First-principles data

Task: estimate the DD-PBE0 on HSE06 geometries result for N on O's site next to N on O's site in HfSiO4 in I41/amd (charge -1, spin 1/2, about C1 symmetry, nucleus: Hf with 2 N at 2.03 to 2.24 Å and 6 O at 2.15 to 2.36 Å, 2.24 Å from the atom with the most spin) (remark: this charge is never the stable one).
Answer: net spin on the atom (in its Voronoi cell) -0.020 electrons